First-principles data

underdense amorphous InGaZnO4 of density 4.75 g/cm³, In atom (bonded to 6 O; 2.78 Å from the defect) at interstitial H (charge +1; as a hydroxyl; nearest metals In at 2.8 Å, In at 2.8 Å, Ga at 2.8 Å, In at 2.9 Å and Ga at 2.9 Å) / LAK on r2SCAN geometries (remark: such values missed their lab check, which had only other elements; a learned potential made the glass) / nuclear quadrupole interaction constant C_Q(¹¹⁵In): 216 MHz